1. CaMo4Au2 (space group I4/mmm, no. 139): r²SCAN density 10.39 g/cm³, energy above competing phases 837 meV/atom, cohesive energy 3.98 eV/atom, states at Fermi level 0.53 per eV per atom
2. YMn2Si2 (space group I4/mmm, no. 139), (001) facet: r²SCAN surface energy 1.91 J/m2